Simulation summary

PET-OMat-S (machine-learned potential) run on Ti3GaB (Pm-3m) (remark: without LO-TO splitting) finished: highest zone-center phonon = 720 cm⁻¹